Calculated properties

1. CaBi2O4 (space group C2/m): DD-r2SCANH with spin-orbit coupling computed band gap 4.27 eV